First-principles data

Task: estimate the transition-state theory with Eckart tunneling on PW6B95-D3(BJ)//ωB97X-D3(BJ) result for the gas-phase silylation TaH3Cp2 + Si2H6 → TaH2(SiH3)Cp2 + SiH4 (remark: not checked against measurements).
Answer: log10 rate constant (cm3 molecule-1 s-1, 100 °C, high-P limit) -37.1, log10 rate constant (cm3 molecule-1 s-1, 200 °C, high-P limit) -32.4, log10 rate constant (cm3 molecule-1 s-1, 300 °C, high-P limit) -29.3 and log10 rate constant (cm3 molecule-1 s-1, 400 °C, high-P limit) -27.1